DFT results

* IrNiCu2Al4 (Cmm2), neutral Ir vacancy, 32-atom cell, μi = μi(pure element): AM05 (remark: doubtful: it includes the strain energy of another functional's geometry) defect formation energy 3.02 eV
* CdHgZnS3 (P1), neutral Hg antisite on the S site (site 1 of 4), 24-atom cell, μi = μi(pure element): rev-vdW-DF2 defect formation energy 2.15 eV
* MgMnSn4 (Fmmm), neutral Mn interstitial, 24-atom cell, μi = μi(pure element): MACE-MPA-0 (machine-learned potential) defect formation energy 0.73 eV
* WMo9Ge4Si2 (P1), neutral Mo vacancy (site 5 of 8), 32-atom cell, μi = μi(pure element): GGA-PBEsol defect formation energy 1.61 eV